Simulation summary

Task: estimate the r2SCAN result for the MnAlSi(101) surface [I4mm] (Si termination above Mn, from the bulk band edges).
Answer: electron affinity 4.13 eV